When HfSc2Pt2Ag3 in Amm2 is calculated with rev-vdW-DF2 (remark: doubtful: it includes the strain energy of another functional's geometry), the formation energy referenced to the P-62m phases of Sc3Pt2Ag3 and Hf3Pt2Ag3 is -3.926 meV/atom.